1. Ba3Hf2O7 [I4/mmm]: DFT-r2SCAN m_e* 0.52 m_0
2. MnCoAl4O8 [F-43m]: DFT-r2SCAN (remark: not the ground state) largest single-site spin moment (m_max) 4.151 μB
3. PbCdS2 [P3m1]: MACE-MPA-0 (machine-learned potential) V/N 30.8 Å^3/atom
4. KAuPSe3 [C2/m], uniaxial [100] strain of +1.2%: DFT-r2SCAN V/N 27.9 Å^3/atom